1. amorphous In-Ga-Zn-O (In:Ga:Zn = 2:3:1), Ga atom (neighbours O at 1.87, 1.87, 1.97 and 2.01 Å; H at 1.69 Å; nearest metal Ga at 3.19 Å; 1.69 Å from the defect) at an O vacancy with one H 4.2 Å away (charge -1; as H on metal; the missing O was bonded to 2 In and 2 Ga; the metals nearest to the vacant site are In at 1.6 Å, Zn at 1.8 Å, Ga at 1.9 Å, Ga at 3.1 Å and Ga at 3.6 Å): DFT (r2SCAN) (remark: not checked against measurements; a learned potential made the glass; it may ionize in a larger cell; metals trap two of the electrons, and in HSE06 such forms are almost never as stable as charge +1; without the cell's charged background, about 0.2 eV higher per unit of positive charge; with the core hole its sign may differ) Ga 1s XPS binding energy shift (initial-state approximation) referenced to the mean of all Ga sites in the defect-free film -0.48 eV, initial-state contribution to the Ga 1s binding energy shift, referenced to the same atom with no defect present -0.29 eV